Relaxed structures from a DFT study of acetic acid adsorbed on fluorinated anatase TiO2(001), with 4.7 terminal F per nm²

They can include metastable forms and reference structures, such as a clean host or a free molecule. Learned potentials proposed many of the starting structures, and made any amorphous part.

A slab (C2F12H4O68Ti36), relaxed in r2SCAN+rVV10 with the first 57 atoms held:
122
Lattice="11.3252 0 0 0 11.3252 0 0 0 31" pbc="T T F"
F 3.768 4.335 5.008
F 7.544 4.325 5
F 11.319 4.337 5.009
F 3.769 6.906 5.009
F 7.546 6.896 5.016
F 11.319 6.907 5.008
O 3.77 1.609 5.82
O 7.545 1.607 5.821
O 11.318 1.609 5.819
O 3.769 9.633 5.819
O 7.543 9.63 5.817
O 11.322 9.633 5.818
Ti 3.769 3.296 6.407
Ti 7.545 3.295 6.405
Ti 11.319 3.296 6.407
Ti 3.769 7.946 6.407
Ti 7.545 7.944 6.408
Ti 11.32 7.946 6.406
Ti 3.769 11.283 6.59
Ti 7.544 11.28 6.59
Ti 11.319 11.283 6.589
O 1.882 3.5 6.858
O 5.658 3.503 6.857
O 9.432 3.503 6.857
O 1.882 7.74 6.858
O 5.657 7.74 6.858
O 9.433 7.743 6.859
O 1.882 11.284 6.949
O 5.657 11.283 6.949
O 9.432 11.28 6.949
O 3.77 3.715 8.383
O 7.545 3.715 8.383
O 11.32 3.714 8.383
O 3.77 7.529 8.384
O 7.545 7.529 8.384
O 11.32 7.528 8.384
O 3.769 11.283 8.504
O 7.545 11.282 8.504
O 11.319 11.285 8.504
Ti 1.884 3.74 8.813
Ti 5.659 3.74 8.813
Ti 9.433 3.74 8.813
Ti 1.882 7.504 8.814
Ti 5.657 7.505 8.814
Ti 9.433 7.505 8.814
Ti 1.882 11.285 8.899
Ti 5.657 11.286 8.899
Ti 9.432 11.286 8.899
O 1.883 5.622 9.229
O 5.657 5.622 9.229
O 9.433 5.622 9.229
O 1.882 1.847 9.27
O 5.657 1.847 9.27
O 9.431 1.847 9.27
O 1.881 9.396 9.271
O 5.657 9.396 9.271
O 9.433 9.396 9.272
O 1.891 3.74 10.807
O 5.661 3.742 10.802
O 9.417 3.739 10.807
O 1.891 7.507 10.845
O 5.654 7.502 10.848
O 9.425 7.508 10.846
O 1.915 11.289 10.852
O 5.663 11.289 10.861
O 9.394 11.286 10.853
Ti 1.883 1.87 11.19
Ti 5.66 1.866 11.192
Ti 9.426 1.87 11.192
Ti 1.845 5.629 11.274
Ti 5.661 5.619 11.268
Ti 9.46 5.63 11.273
Ti 1.885 9.375 11.277
Ti 5.663 9.366 11.275
Ti 9.425 9.376 11.285
O 11.318 1.84 11.568
O 3.774 1.889 11.586
O 7.539 1.879 11.591
O 11.317 5.562 11.633
O 3.771 5.58 11.698
O 7.541 5.585 11.698
O 7.531 9.431 11.72
O 3.788 9.452 11.703
O 11.32 9.485 11.674
O 1.888 1.827 13.147
O 9.425 1.821 13.149
O 5.656 1.87 13.154
O 5.658 5.409 13.228
O 1.875 5.476 13.232
O 9.432 5.468 13.23
O 1.913 9.483 13.235
O 5.648 9.482 13.289
O 9.415 9.489 13.262
Ti 7.546 1.85 13.492
Ti 11.318 1.804 13.459
Ti 3.768 1.868 13.482
Ti 3.76 5.215 13.645
F 11.315 7.54 13.583
Ti 7.552 5.201 13.659
Ti 11.314 5.357 13.747
Ti 0 9.574 13.655
Ti 3.778 9.806 13.673
Ti 7.543 9.791 13.707
O 11.321 0.029 14.033
O 11.319 3.563 14.034
O 3.785 0.169 14.199
O 7.525 0.167 14.228
O 3.747 3.526 14.249
O 7.564 3.511 14.253
F 3.768 6.324 15.015
F 7.545 6.259 15.06
F 3.618 8.906 15.23
F 7.581 8.863 15.201
F 11.299 5.808 15.471
O 0.203 9.162 15.591
H 2.321 8.241 16.06
C 0.455 8.325 16.481
O 1.651 7.881 16.695
H 9.827 7.622 16.824
C 10.719 7.858 17.402
H 11.053 7 17.976
H 10.471 8.684 18.074

A slab (C2F12H4O68Ti36), relaxed in r2SCAN+rVV10 with the first 57 atoms held:
122
Lattice="11.3252 0 0 0 11.3252 0 0 0 31" pbc="T T F"
F 3.768 4.335 5.008
F 7.544 4.325 5
F 11.319 4.337 5.009
F 3.769 6.906 5.009
F 7.546 6.896 5.016
F 11.319 6.907 5.008
O 3.77 1.609 5.82
O 7.545 1.607 5.821
O 11.318 1.609 5.819
O 3.769 9.633 5.819
O 7.543 9.63 5.817
O 11.322 9.633 5.818
Ti 3.769 3.296 6.407
Ti 7.545 3.295 6.405
Ti 11.319 3.296 6.407
Ti 3.769 7.946 6.407
Ti 7.545 7.944 6.408
Ti 11.32 7.946 6.406
Ti 3.769 11.283 6.59
Ti 7.544 11.28 6.59
Ti 11.319 11.283 6.589
O 1.882 3.5 6.858
O 5.658 3.503 6.857
O 9.432 3.503 6.857
O 1.882 7.74 6.858
O 5.657 7.74 6.858
O 9.433 7.743 6.859
O 1.882 11.284 6.949
O 5.657 11.283 6.949
O 9.432 11.28 6.949
O 3.77 3.715 8.383
O 7.545 3.715 8.383
O 11.32 3.714 8.383
O 3.77 7.529 8.384
O 7.545 7.529 8.384
O 11.32 7.528 8.384
O 3.769 11.283 8.504
O 7.545 11.282 8.504
O 11.319 11.285 8.504
Ti 1.884 3.74 8.813
Ti 5.659 3.74 8.813
Ti 9.433 3.74 8.813
Ti 1.882 7.504 8.814
Ti 5.657 7.505 8.814
Ti 9.433 7.505 8.814
Ti 1.882 11.285 8.899
Ti 5.657 11.286 8.899
Ti 9.432 11.286 8.899
O 1.883 5.622 9.229
O 5.657 5.622 9.229
O 9.433 5.622 9.229
O 1.882 1.847 9.27
O 5.657 1.847 9.27
O 9.431 1.847 9.27
O 1.881 9.396 9.271
O 5.657 9.396 9.271
O 9.433 9.396 9.272
O 1.879 3.742 10.802
O 5.649 3.739 10.807
O 9.448 3.739 10.807
O 1.885 7.501 10.848
O 5.649 7.507 10.845
O 9.439 7.508 10.846
O 1.877 11.289 10.861
O 5.624 11.289 10.852
O 9.471 11.286 10.853
Ti 1.879 1.866 11.191
Ti 5.656 1.87 11.191
Ti 9.438 1.87 11.192
Ti 1.879 5.619 11.269
Ti 5.695 5.629 11.274
Ti 9.405 5.631 11.273
Ti 1.877 9.366 11.276
Ti 5.654 9.375 11.276
Ti 9.439 9.376 11.285
O 7.546 1.839 11.569
O 0 1.879 11.591
O 3.765 1.889 11.586
O 7.548 5.562 11.634
O 3.769 5.58 11.699
O 11.324 5.585 11.698
O 0.008 9.431 11.721
O 3.752 9.452 11.703
O 7.545 9.485 11.673
O 5.652 1.828 13.148
O 9.439 1.822 13.149
O 1.883 1.87 13.154
O 1.882 5.409 13.229
O 5.665 5.476 13.232
O 9.433 5.469 13.231
O 5.626 9.484 13.235
O 1.891 9.483 13.289
O 9.45 9.49 13.261
Ti 7.546 1.804 13.459
Ti 3.771 1.868 13.482
Ti 11.319 1.85 13.492
Ti 3.78 5.215 13.646
F 7.549 7.543 13.584
Ti 11.313 5.201 13.659
Ti 7.551 5.356 13.747
Ti 7.539 9.574 13.655
Ti 3.761 9.806 13.673
Ti 11.321 9.791 13.707
O 7.544 0.03 14.033
O 7.546 3.564 14.035
O 0.014 0.167 14.227
O 3.754 0.169 14.199
O 3.792 3.526 14.249
O 11.3 3.511 14.253
F 3.772 6.324 15.016
F 11.321 6.259 15.061
F 3.922 8.906 15.23
F 11.283 8.862 15.2
F 7.569 5.809 15.47
O 7.335 9.166 15.591
H 5.219 8.243 16.062
C 7.085 8.33 16.481
O 5.89 7.884 16.697
H 9.043 7.64 16.822
C 8.148 7.864 17.402
H 7.821 6.998 17.967
H 8.389 8.686 18.081

A slab (C2F12H4O68Ti36), relaxed in r2SCAN+rVV10 with the first 57 atoms held:
122
Lattice="11.3252 0 0 0 11.3252 0 0 0 31" pbc="T T F"
F 3.768 4.335 5.008
F 7.544 4.325 5
F 11.319 4.337 5.009
F 3.769 6.906 5.009
F 7.546 6.896 5.016
F 11.319 6.907 5.008
O 3.77 1.609 5.82
O 7.545 1.607 5.821
O 11.318 1.609 5.819
O 3.769 9.633 5.819
O 7.543 9.63 5.817
O 11.322 9.633 5.818
Ti 3.769 3.296 6.407
Ti 7.545 3.295 6.405
Ti 11.319 3.296 6.407
Ti 3.769 7.946 6.407
Ti 7.545 7.944 6.408
Ti 11.32 7.946 6.406
Ti 3.769 11.283 6.59
Ti 7.544 11.28 6.59
Ti 11.319 11.283 6.589
O 1.882 3.5 6.858
O 5.658 3.503 6.857
O 9.432 3.503 6.857
O 1.882 7.74 6.858
O 5.657 7.74 6.858
O 9.433 7.743 6.859
O 1.882 11.284 6.949
O 5.657 11.283 6.949
O 9.432 11.28 6.949
O 3.77 3.715 8.383
O 7.545 3.715 8.383
O 11.32 3.714 8.383
O 3.77 7.529 8.384
O 7.545 7.529 8.384
O 11.32 7.528 8.384
O 3.769 11.283 8.504
O 7.545 11.282 8.504
O 11.319 11.285 8.504
Ti 1.884 3.74 8.813
Ti 5.659 3.74 8.813
Ti 9.433 3.74 8.813
Ti 1.882 7.504 8.814
Ti 5.657 7.505 8.814
Ti 9.433 7.505 8.814
Ti 1.882 11.285 8.899
Ti 5.657 11.286 8.899
Ti 9.432 11.286 8.899
O 1.883 5.622 9.229
O 5.657 5.622 9.229
O 9.433 5.622 9.229
O 1.882 1.847 9.27
O 5.657 1.847 9.27
O 9.431 1.847 9.27
O 1.881 9.396 9.271
O 5.657 9.396 9.271
O 9.433 9.396 9.272
O 1.888 3.741 10.81
O 5.621 3.743 10.802
O 9.464 3.74 10.801
O 1.879 7.5 10.848
O 5.653 7.495 10.846
O 9.439 7.496 10.846
O 1.886 11.287 10.855
O 5.639 11.291 10.857
O 9.443 11.29 10.857
Ti 1.885 1.868 11.191
Ti 5.651 1.865 11.192
Ti 9.433 1.864 11.191
Ti 1.888 5.634 11.26
Ti 5.654 5.625 11.27
Ti 9.434 5.625 11.259
Ti 1.885 9.38 11.285
Ti 5.681 9.37 11.289
Ti 9.397 9.372 11.29
O -0.001 1.841 11.585
O 3.764 1.851 11.59
O 7.543 1.885 11.569
O 7.546 5.522 11.66
O 0.012 5.55 11.686
O 3.758 5.571 11.703
O 3.765 9.414 11.716
O 7.541 9.448 11.652
O 11.321 9.419 11.717
O 5.65 1.908 13.149
O 9.438 1.903 13.147
O 1.881 1.872 13.153
O 5.643 5.521 13.238
O 9.462 5.526 13.212
O 1.874 5.527 13.263
O 9.427 9.541 13.254
O 1.882 9.6 13.252
O 5.654 9.552 13.251
Ti 11.318 1.85 13.481
Ti 3.77 1.869 13.492
Ti 7.543 1.913 13.461
Ti 7.553 5.457 13.646
F 7.537 7.462 13.584
Ti 0.003 5.22 13.656
Ti 3.77 5.237 13.688
Ti 3.775 9.829 13.678
Ti 11.31 9.815 13.664
Ti 7.538 9.687 13.752
O 7.544 0.15 14.036
O 7.545 3.676 14.046
O 3.784 0.205 14.24
O 11.301 0.19 14.236
O 0.006 3.544 14.216
O 3.754 3.547 14.244
F 3.803 6.215 15.148
F 3.773 8.821 15.115
F 11.314 8.756 15.072
F 11.174 6.168 15.183
F 7.515 9.216 15.47
O 7.773 5.857 15.586
H 9.879 6.814 16.037
C 8.018 6.699 16.472
O 9.209 7.161 16.678
H 6.06 7.382 16.822
C 6.956 7.153 17.398
H 7.281 8.015 17.971
H 6.716 6.324 18.069
